| formula | symmetry | system | method | remark | result |
|---|---|---|---|---|---|
| Ga2SiS | I-42d | - | r2SCAN | - | mean phonon frequency (Ga) 159 cm-1; mean phonon frequency (Si) 334 cm-1; mean phonon frequency (S) 245 cm-1 |
| tetragonal Ba3Bi2O6 | I4/mmm, No. 139 | - | r2SCAN+SOC | The undoped crystal's own electrons and holes change the coefficient by 10 μV/K or more up to 10¹⁸ per cm³ at 600 K and up to 10¹⁹ at 900 K, and the second set's often at heavier doping and lower temperature too. Those values hang on the gap, and on giving electrons and holes the same relaxation time. r2SCAN usually makes a gap too narrow. HSE06 gives these bands a gap of 1.01 eV | undoped Seebeck coefficient (a, 600 K) 233 μV/K; undoped Seebeck coefficient (a, 900 K) 168 μV/K; undoped Seebeck coefficient (c, 600 K) -565 μV/K; undoped Seebeck coefficient (c, 900 K) -338 μV/K |
| monoclinic Cu3POSe3 | Cm, No. 8 | p-type carriers | HSE06+SOC | - | Seebeck coefficient at 900 K (doping 1e+18 per cm³) 600 μV/K; Seebeck coefficient at 900 K (doping 1e+19 per cm³) 403 μV/K; Seebeck coefficient at 900 K (doping 1e+20 per cm³) 218 μV/K; Seebeck coefficient at 900 K (doping 1e+21 per cm³) 87 μV/K |
| cubic Cr23C6 | Fm-3m, No. 225 | - | r2SCAN | - | rms displacement along one axis at 0 K (Cr) 0.038 Å; rms displacement along one axis at 0 K (C) 0.055 Å |